Computed values

We ran r²SCAN+U on Ni3MnCl8 in P2/m and found that its mean atomic volume is 21.9 Å³/atom.